Simulation summary

Q: What does DFT-r2SCAN give for GaInSb2 (R3m, #160)?
A: The density of states within about 0.4 eV of the Fermi level is 0.050 states/eV per atom.

Task: estimate the SCAN+rVV10 result for LaRh6Ge3As (P-6m2).
Answer: density of states within about 0.4 eV of the Fermi level 0.377 states/eV per atom

Task: estimate the DFT-r2SCAN result for a Ni-on-Co substitution (Ni_Co) (site 1 of 7) in Cu2Ag5Co7 (P3m1, #156) (3.57% Ni-doped).
Answer: density of states within about 0.4 eV of the Fermi level 0.587 states/eV per atom, spin polarisation near the Fermi level -56.01 %, net spin moment of the cell 51 μB and largest spin moment on one atom 2.047 μB

Task: estimate the DFT-PBEsol result for Lu3Au5 (P-62m).
Answer: density of states within about 0.4 eV of the Fermi level 0.521 states/eV per atom, shear modulus (Hill average) 42.59 GPa, Young's modulus (Hill average) 113.5 GPa, elastic constant C11 183.9 GPa, elastic constant C12 100.8 GPa and elastic constant C13 80.71 GPa